Calculated properties

When CaHgOS (P63mc, hexagonal) ((0001) biaxial strain, ε = -0.8%) is calculated with GGA-PBEsol (remark: without LO-TO splitting), the highest-frequency Γ mode without LO–TO splitting is 516 1/cm. When SnSi6Ge7 (C2) is calculated with mBJ, the calculated E_gap is 1.1 eV. When BaRu2P2 (I4/mmm, tetragonal) is calculated with GGA-PBE, the ρ0 × λ (∥ c) is 32.29 10⁻¹⁶ Ω m². We ran PET-MAD-S 1.6 (machine-learned potential) on Li2O (Fm-3m, cubic) ((111) biaxial strain, ε = +2%) and found that its E_strained − E_unstrained is 4.041 meV atom⁻¹ and its mean in-plane stress (negative in compression) is 3.941 GPa. We ran HSE06@PBE on K5PH2 (P4/mmm, tetragonal) and found that its calculated Eg^dir is 1.230 eV. When Cd2ZnSeTe2 (Imm2, orthorhombic) (+6.75% shear deformation between [010] and [001]) is calculated with GGA-PBE, the calculated E_gap is 0.5 eV. We ran GLLB-SC on HgZnS2 (Cm, monoclinic) (biaxially strained by +1.6% in the (001) plane, cell otherwise fixed) and found that its hole effective mass mh* harmonically averaged over directions is 0.285 mₑ. When MoSTe (R3m, rhombohedral) is calculated with GGA-PBEsol, the formation energy from the elements is -0.6 eV/atom.